* delafossite CoCuO2: DD-r2SCANH with spin-orbit coupling DD-r2SCANH minimum direct gap minus fundamental gap 0.76 eV
* In2Zn4As3I5 in Cmm2, #35: hybrid DFT (HSE06) theoretical minimum direct band gap 1.84 eV